DFT results

ωB97M-V/SMD//B3LYP-D4 gives the second transition state in the aqueous oxidation of the Si-Si bond of Si(OH)3-SiH3 (a cluster model of silicon) by H2O2 with H3O⁺ (3 further explicit waters, etchant at 1 mol/L, its parts already together, multistep oxidation; at this point: Si-O forms, Si-Si breaks, O-O breaks and 2 H transfers) a Si-Si Wiberg bond order (bond to the leaving group) of 0.68, an intrinsic atomic orbital charge on the central Si of 1.60 e and an intrinsic atomic orbital charge on the leaving Si of 0.27 e. ωB97M-V/SMD//B3LYP-D4 predicts that the second transition state in the aqueous oxidation of the Si-Si bond of SiH2(OH)-SiH2SiH3 (a cluster model of silicon) by HO2⁻ (3 further explicit waters, etchant at 1 mol/L, multistep oxidation; at this point: Si-O forms, Si-Si breaks, O-O breaks and H transfer) has a Si-Si Wiberg bond order (bond to the leaving group) of 0.66, an intrinsic atomic orbital charge on the central Si of 1.05 e and an intrinsic atomic orbital charge on the leaving Si of 0.08 e. ωB97M-V/SMD//B3LYP-D4 gives the first intermediate in the aqueous cleavage of the Si-Si bond of Si(OSiH3)3-SiH3 (a cluster model of silicon under its native oxide) by F⁻ (3 further explicit waters, etchant at 1 mol/L, associative path; at this point: adduct) a Si-Si Wiberg bond order (bond to the leaving group) of 0.88, an intrinsic atomic orbital charge on the central Si of 1.53 e, an intrinsic atomic orbital charge on the leaving Si of 0.28 e and a Si-F Wiberg bond order (new bond) of 0.44. ωB97M-V/SMD//B3LYP-D4 predicts that the first transition state in the aqueous cleavage of the Si-Si bond of SiF-Si at a corner of a ten-atom cage cut from silicon and capped with H, as on a (111) face (a cluster model of silicon) by HF (3 further explicit waters, etchant at 1 mol/L, associative path; at this point: Si-F forms and 2 H transfers) has a Si-Si Wiberg bond order (bond to the leaving group) of 0.94, an intrinsic atomic orbital charge on the central Si of 0.78 e, an intrinsic atomic orbital charge on the leaving Si of 0.18 e and a Si-F Wiberg bond order (forming bond) of 0.28. ωB97M-V/SMD//B3LYP-D4 gives the first intermediate in the aqueous oxidation of the Si-Si bond of SiF3-SiH3 (a cluster model of silicon) by HO2⁻ (3 further explicit waters, etchant at 1 mol/L, multistep oxidation; at this point: adduct) a Si-Si Wiberg bond order (bond to the leaving group) of 0.90, an intrinsic atomic orbital charge on the central Si of 1.65 e, an intrinsic atomic orbital charge on the leaving Si of 0.30 e and a Si-O Wiberg bond order (new bond) of 0.44. ωB97M-V/SMD//B3LYP-D4 predicts that the second intermediate in the aqueous oxidation of the Si-Si bond of Si(OH)3-SiH3 (a cluster model of silicon) by H2O2 with HCl (3 further explicit waters, etchant at 1 mol/L, its parts already together, multistep oxidation; at this point: adduct) has a Si-Si Wiberg bond order (bond to the leaving group) of 0.88, an intrinsic atomic orbital charge on the central Si of 1.49 e and an intrinsic atomic orbital charge on the leaving Si of 0.32 e. ωB97M-V/SMD//B3LYP-D4 gives the intermediate in the aqueous oxidation of the Si-Si bond of Si(OH)3-SiH3 (a cluster model of silicon) by H2O2 (1 further explicit water, etchant at 1 mol/L, multistep oxidation; at this point: adduct) a Si-Si Wiberg bond order (bond to the leaving group) of 0.87, an intrinsic atomic orbital charge on the central Si of 1.51 e and an intrinsic atomic orbital charge on the leaving Si of 0.30 e. ωB97M-V/SMD//B3LYP-D4 gives the first transition state in the aqueous cleavage of the Si-Si bond of Si(SiH3)2(OH)-SiH3 (a cluster model of silicon) by HF with HCl (3 further explicit waters, etchant at 1 mol/L, its parts already together, associative path; at this point: Si-F forms and 2 H transfers) a Si-Si Wiberg bond order (bond to the leaving group) of 0.84, an intrinsic atomic orbital charge on the central Si of 0.69 e, an intrinsic atomic orbital charge on the leaving Si of 0.19 e and a Si-F Wiberg bond order (forming bond) of 0.28.